r²SCAN gives an O atom (bonded to 1 In and 3 Zn; 3.95 Å from the defect) at interstitial H (charge +1; as a hydroxyl; nearest metals In at 2.6 Å, In at 2.7 Å, Zn at 3.0 Å, Zn at 3.6 Å and Zn at 3.8 Å) in low-density amorphous structure of InGaZnO₄ at 4.75 grams per cubic centimetre (remark: such values missed their lab check; a learned potential made the glass) a nuclear quadrupole coupling constant C_Q of ¹⁷O of -1.74 MHz and an electric field gradient asymmetry parameter of 0.37.